| compound | system | method | remark | Ir 4f7/2 XPS peak position on a Fermi-referenced binding-energy scale calibrated with one measured line [eV] | EB(Ir 4f7/2) − EB(substrate Ir 4f7/2) [eV] |
|---|---|---|---|---|---|
| bare Ir(111) | surface Ir atom (bonded to H and 9 Ir; level with the adsorbate-free surface's top heavy atom; one of 4 alike) beside reacted GeH4 (split into GeH (on Ir) and 3 × H (on Ir)), coverage 0.98 per nm² | RPBE ΔSCF on r2SCAN+rVV10 geometries | its lab check passed, but had no case like this; other products may be lower | 60.36 | -0.44 |